At the GFN1-xTB (tight binding) level, In3Al2P2As3 [#160] shows a lowest zone-centre optic mode frequency (negative when imaginary) of 17.05 cm⁻¹.